[r2SCAN meta-GGA] La₄NiAu₃ (Pmm2): unscreened plasma energy of free electrons = 3.88 eV, least unscreened plasma energy over polarisations = 3.47 eV, lowest plasmon = 11.58 eV, plasmonic quality −ε1/ε2 at 633 nm = 0.50, sunlight absorbed by an opaque piece = 39 %, daylight through a 10 nm film = 35 %
[r2SCAN meta-GGA] AgAu₆Zn₂ (C2/m): reflectance (450 nm) = 50 %, reflectance (550 nm) = 76 %, reflectance (633 nm) = 88 %, reflectance (650 nm) = 89 %
[r2SCAN meta-GGA] calcite-type GaBO₃: electrons per atom (filled shells, O 2p) = 4.9, band centre from the valence band top (filled shells, O 2p) = -2.91 eV
[r²SCAN+rVV10] C15H13Cl3LuN3O (P-1): volume = 11.0 Å³ per atom
[r²SCAN+rVV10] Sn₂Se₃S (Pm): energy above hull = 6 meV/atom, cohesive energy = 3.48 eV/atom, density = 5.49 g/cm³, formation energy with spin-orbit coupling = -0.451 eV/atom
[r2SCAN meta-GGA] Y₂Hf₂O₇ pyrochlore: r2SCAN gap without the coupling = 3.76 eV
[r2SCAN meta-GGA] WPt₁₄Cu (P4/mmm): electrons per atom (filled shells, W 5d) = 4.7, band centre from the Fermi level (filled shells, W 5d) = -4.00 eV, electrons per atom (filled shells, Pt 5d) = 8.9, band centre from the Fermi level (filled shells, Pt 5d) = -3.52 eV, electrons per atom (filled shells, Cu 3d) = 9.7, band centre from the Fermi level (filled shells, Cu 3d) = -2.20 eV
[r²SCAN + spin-orbit coupling] meisserite (Na₅UO₂(HSO₄)(SO₄)₃·H₂O): r2SCAN gap with the coupling = 1.97 eV
[r²SCAN+U] Zn2VWO6 (P21/c): energy above hull = 90 meV/atom, density = 7.43 g/cm³
[r²SCAN shifted to the HSE06 gap] K₂YbBe₂F₈ (R-3m): refractive index at long wavelengths = 1.44, electronic permittivity = 2.06, refractive index at 589 nm = 1.44, birefringence at long wavelengths = 0.005, birefringence at 589 nm = 0.004, Abbe number = 65
[r2SCAN meta-GGA] Ta₄NbGe₃ (I4/mcm): formation energy = -0.42 eV per atom
[r2SCAN meta-GGA] LiBa₄W₂N₇ (P2/c): electrons per atom (filled shells, Ba 5p) = 6.0, band centre from the valence band top (filled shells, Ba 5p) = -11.99 eV, electrons per atom (filled shells, W 5d) = 3.8, band centre from the valence band top (filled shells, W 5d) = -3.25 eV, electrons per atom (filled shells, N 2p) = 4.4, band centre from the valence band top (filled shells, N 2p) = -1.85 eV
[r2SCAN meta-GGA] La₂Pt₂Au (P4/mbm): wavelength (dip in reflectance) = 520 nm, reflectance (dip in reflectance) = 41 %
[r²SCAN+rVV10 shifted to the HSE06 gap] ZnN₆O₁₄ (Fdd2): refractive index at 589 nm (along a) = 1.99, refractive index at 589 nm (along b) = 1.80, refractive index at 589 nm (along c) = 1.82
[r2SCAN meta-GGA] Ti₂FeIr₂CuAl₂ (P-4m2): field gradient Vzz (Ti) = -0.93 ×10²¹ V/m², field gradient's asymmetry (Ti) = 0.96, quadrupole coupling size (Ti) = 5.57 MHz, highest NQR line (Ti) = 1.07 MHz, field gradient Vzz (Fe) = -0.68 ×10²¹ V/m², field gradient's asymmetry (Fe) = 0.00
[r²SCAN+rVV10] CsTlGeI4 (I4mm): electron effective mass = 0.18 electron masses